Calculated properties

According to PET-OMAD-S+D3(BJ) (machine-learned potential), the (001) surface of YAgS2 (C2/m) (12.2 Å film) has a surface energy of 1.46 J/m².

At the DFT (PBEsol) level, Zn2GeTe4 (I-42m) shows a mean electron mass of 0.40 electron masses.

According to DFT-LDA, the (001) surface of InNiO3 (Pnma) (10.2 Å film) (remark: doubtful: it includes the strain energy of another functional's geometry) has a surface energy of 1.77 J/m².

According to PET-OMat-S (machine-learned potential), Ge4C (C2/m) (remark: without LO-TO splitting) has a top optical phonon of 621 cm⁻¹.

According to r²SCAN+SOC, a neutral native Sn interstitial in Sn3Pd2IrLa3 (P-62m) (supercell size: 27 atoms) has a density of states within about 0.4 eV of the Fermi level of 0.330 states/eV per atom.

At the HSE06 hybrid DFT level, PdCu2Se4 (Imma) shows a density of states within about 0.4 eV of the Fermi level of 0.451 states/eV per atom.

According to DFT-LDA, Y2Se3 (R-3c) has a theoretical band gap of 1.85 eV.

At the HISS+SOC level, SnZn2HgS4 (P-42m) (remark: doubtful: the cell and its end members may not have kept one structure) shows an energy of mixing from SnHg3S4 and SnZn3S4 in the P-43m structure of -6.231 meV/atom.

At the SG4 level, In2CdSiAs4 (I-42m) shows a theoretical gap between filled and empty levels of 0.144 eV.

At the HSE06 hybrid DFT level, the (11-20) surface of Ni2SrF6 (P-31m) (10.4 Å thick layer) shows a theoretical band gap of 5.48 eV.

According to MACE-MPA-0 (machine-learned potential), TiScGe4 (Amm2) has an energy of formation of -0.49 eV per atom.

According to DFT-LDA, the (001) surface of Ti4Pd4Au3 (I4/mmm) (15.7 Å film) has a work function of 4.94 eV.

According to DFT-LDA, ZnTl2F4 (I4/mmm) has a volume of 15.8 Å³ per atom.

According to DFT (PBEsol), the (10-10) surface of Mn2Nb Laves phase (12.4 Å thick layer) has a work function of 4.19 eV.

At the r²SCAN+rVV10 level, the (010) surface of ordered Cd0.5Hg0.5S (Pmc21) (21.5 Å thick layer) shows an ionization potential of 6.08 eV.

At the r2SCAN meta-GGA level, Ru substituting for Hf in Hf2Si (I4/mcm) (1 in 16) shows a density of states within about 0.4 eV of the Fermi level of 0.472 states/eV per atom.

At the r²SCAN+rVV10 level, a Co-for-Ru substitution (8-fold site) in Ru4NbY3 (P4/mmm) (sublattice concentration 1/16) shows a substitution energy of 0.59 eV.

According to GW (G0W0 from r²SCAN), a Sb-for-As substitution (site 3 of 3) in Al7P2As5 (Imm2) (sublattice concentration 1/10) has a theoretical widest gap near the Fermi level of 1.879 eV and a theoretical gap between filled and empty levels of 1.879 eV.

At the MACE-MPA-0 (machine-learned potential) level, Cu2AgCo3 (Pm) shows a shear modulus (Hill average) of 54.42 GPa, a Young's modulus (Hill average) of 143.4 GPa, a Poisson's ratio (Hill average) of 0.317, a longitudinal speed of sound in a polycrystal of 4.728 km/s, a transverse speed of sound in a polycrystal of 2.446 km/s and an elastic Debye temperature of 351.0 K.

According to SOGGA, a neutral H interstitial in BaCaZnIn (F-43m) (32-atom cell) has a density of states within about 0.4 eV of the Fermi level of 0.703 states/eV per atom.

At the HSE06 hybrid DFT level, B substituting for C (next to 3 Nb and 3 Ta) in VNb2TaC4 (R-3m) (1 in 16) shows a substitution energy of -0.03 eV.

According to DFT (PBEsol), Sn substituting for Pb (6-fold site) in PbS (P21/m) (1 in 16) has a substitution energy of 0.10 eV.

At the DFT-LDA level, the (001) surface of LaNiGe2 (Pnma) (5.2 Å film) shows a work function of 3.72 eV.

According to PBEsol+D3, the (001) surface of inverse perovskite Sr3GeO (Pnma) (14.1 Å thick layer) has an ionization potential of 0.48 eV.